Computed values

a-InGaZnO4 (cooling rate 3 K/ps), H atom (neighbours Zn at 1.65 Å (which has 3 O), Ga at 1.76 Å (3 O); nearest O at 2.73 and 2.75 Å; H at 2.27 Å) at an O vacancy holding two H (charge 0; as two H on metals; the missing O was bonded to 2 In, 1 Ga and 1 Zn; nearest metals Ga at 1.7 Å, Zn at 2.0 Å, In at 2.2 Å, In at 2.6 Å and Zn at 3.3 Å) | r2SCAN meta-GGA (remark: such values missed their lab check, which had only other elements; a learned potential made the glass) | quadrupole coupling C_Q of ²H: 0.056 MHz | field-gradient asymmetry η: 0.42
amorphous In-Ga-Zn oxide (In:Ga:Zn = 4:2:3), H atom (neighbours Ga at 1.59 Å (which has 3 O); nearest O at 2.42 and 2.50 Å) at an O vacancy holding two H (charge +2; as one H on metal and a hydroxyl; the missing O was bonded to 2 In and 2 Ga; nearest metals Ga at 1.8 Å, Ga at 2.2 Å, In at 2.4 Å, In at 2.5 Å and Zn at 3.5 Å) | LAK on r²SCAN geometries (remark: such values missed their lab check, which had only other elements; a learned potential made the glass) | quadrupole coupling C_Q of ²H: 0.070 MHz | field-gradient asymmetry η: 0.05
amorphous In2O3, H atom (of a hydroxyl; nearest O at 0.976 and 2.17 Å; its O has In at 2.17 Å (which has 6 O), In at 2.37 Å (6 O), In at 2.45 Å (5 O)) at an O vacancy holding two H (charge +2; as one H on metal and a hydroxyl; the missing O was bonded to 4 In; nearest metals In at 2.0 Å, In at 2.3 Å, In at 2.4 Å, In at 3.0 Å and In at 3.7 Å) | r2SCAN meta-GGA (remark: such values missed their lab check, which had only other elements; a learned potential made the glass) | quadrupole coupling C_Q of ²H: 0.265 MHz | field-gradient asymmetry η: 0.05
amorphous indium gallium zinc oxide with an atomic ratio of In:Ga:Zn = 1:3:2, H atom (neighbours Ga at 1.63 Å (which has 3 O), Zn at 1.71 Å (3 O); nearest O at 2.50 and 2.77 Å; H at 2.27 Å) at an O vacancy holding two H (charge 0; as two H on metals; the missing O was bonded to 2 Ga and 1 Zn; nearest metals Ga at 1.9 Å, Ga at 2.0 Å, Zn at 2.2 Å, Ga at 3.1 Å and Ga at 3.2 Å) | LAK on r²SCAN geometries (remark: such values missed their lab check, which had only other elements; a learned potential made the glass) | quadrupole coupling C_Q of ²H: 0.097 MHz | field-gradient asymmetry η: 0.11